Simulation summary

orthorhombic CsOH (Pnma, #62)
functional: r²SCAN+rVV10
formation energy: -1.47 eV per atom
measured: CsOH (Cmcm): formation enthalpy = -416.2 kJ/mol (298.15 K)

trigonal calcium indium gallium phosphide (Ca2InGa3P4) (P3m1, #156)
functional: DFT-LDA
formation energy: -0.69 eV per atom

orthorhombic lithium lanthanum titanium oxide (LiLaTi2O6) (Pmmm, #47)
functional: r2SCAN meta-GGA
formation energy: -3.32 eV per atom

tetragonal zirconium nickel carbide (Zr2NiC2) (I4/mmm, #139)
functional: r2SCAN meta-GGA
formation energy: -0.75 eV per atom

CsSnI2Cl (P4/mmm)
functional: r2SCAN meta-GGA
formation energy: -1.24 eV per atom

tetragonal cesium rubidium selenide (Cs4Rb2Se3) (P4_2/mnm, #136)
functional: DFT (PBE)
formation energy: -0.99 eV per atom

BeP2O6 (P6222)
functional: r²SCAN+rVV10
formation energy: -2.47 eV per atom

rhombohedral iron chromium oxide (Fe3CrO6) (R3, #146)
functional: PBE+U
formation energy: -1.80 eV per atom